{"compound": "Ir3Al", "space_group": "Pm-3m", "system": "on the lattice of Ir3In", "method": "LDA", "density of states within about 0.2 eV of the Fermi level [states/eV per atom]": 1.171, "mean Fermi velocity [10⁵ m/s]": 3.021}